compound  space group  method  calculated excess of the least direct gap over the band gap in LAK [eV]
Th3BiSb3  R3c  LAK  0.10